[HSE06 on r2SCAN+rVV10 geometries] barium and tungsten co-doped Hf0.5Zr0.5O2, monoclinic P21/c polymorph, 3.12% and 3.12% of cation sites respectively, zero external stress, random alloy modelled by one Hf15Zr15BaWO64 SQS (remark: not checked against measurements): highest filled level relative to the polar Pca21 phase's (aligned at the anions) = 0.06 eV, lowest empty level relative to the polar Pca21 phase's (aligned at the anions) = -0.18 eV
[r2SCAN] Ti-substituted Pca2₁ Hf0.75Zr0.25O2, 6.25% of cation sites, at zero stress, single quasirandom Hf23Zr7Ti2O64 supercell without domain walls, tensor axes: 1 long axis, 3 along P (P = 0 in fluorite) (remark: not checked against measurements): elastic constant C11 = 315 GPa, elastic constant C22 = 393 GPa, elastic constant C33 = 388 GPa, elastic constant C23 = 118 GPa, elastic constant C13 = 78 GPa, elastic constant C12 = 112 GPa
[PBEsol] individual Au atom on the (110) surface of Al (remark: the same calculation in r2SCAN+rVV10 missed its lab check on metal adatoms): adsorption energy from the free atom (negative if bound) = -4.622 eV
[r2SCAN] P_C with added H near the interface of SiO2 on the 4H polytype of SiC, (11-20) face, 2.1 Å on the 4H-SiC side of interface 1 (remark: one site in one model; this method missed its lab check): C-H bond length (charge state 0) = 1.083 Å, harmonic C-H stretch wavenumber (charge state 0) = 3092 cm-1, anharmonic C-H stretch wavenumber (charge state 0) = 2960 cm-1, harmonic C-D stretch wavenumber (charge state 0) = 2270 cm-1, anharmonic C-D stretch wavenumber (charge state 0) = 2199 cm-1
[rev-vdW-DF2] Al(CH3CH(CH2)CH3)3 adsorbed on Al-terminated θ-CuAl2(001) precovered with 1.6 dmap per nm², 1.83 nm² cell, dmap: 1-dimethylamino-2-propoxide (remark: the layer rearranges into a higher form than its reference, and a lower one may exist; an adsorbed state may be short-lived; it may split as it lands): shortest bond from adsorbate Al to surface Al = 2.79 Å
[r2SCAN + Kubo-Greenwood on PBEsol geometries] CoAl intermetallic [Pm-3m, #221], carbon atoms inserted at random interstitial positions, c = 2.8/100 per lattice site, FM starting guess, static ions, averaged over current directions (remark: not checked against measurements; over 15% unsure, as the sampled cells differ; some moments ended antiparallel, which may not be the lowest order; this functional tends to overestimate metals' moments): residual resistivity of one spin channel alone (spin parallel to the starting moments) = 160 μΩ cm, residual resistivity of one spin channel alone (spin antiparallel to the starting moments) = 150 μΩ cm
[rev-vdW-DF2 on r2SCAN+rVV10 geometries] amorphous GeSe2, one He atom, at one cell's lowest site, centred 3.54 Å from the nearest atom of the undisturbed glass, closest contact He to Se 3.54 Å (remark: not checked against measurements; a learned potential made the glass): solution energy (from the free gas, negative if bound) = -0.05 eV
[RPBE//rev-vdW-DF2] Rh(CH2CHCH2)(CO)2 adsorbed on Rh(100) (remark: the same calculation in rev-vdW-DF2 missed its lab check on binding energies): harmonic free energy of adsorption at 10 Pa (200 °C) = -0.31 eV, harmonic free energy of adsorption at 10 Pa (300 °C) = 0.00 eV, harmonic free energy of adsorption at 10 Pa (400 °C) = 0.29 eV